{"formula": "Zn3BeTe3S", "sg": "Cm", "xc": "PBEsol", "volume [Å³ per atom]": 24}
{"formula": "Zr2C", "sg": "P42/mnm", "xc": "PBEsol", "volume [Å³ per atom]": 17}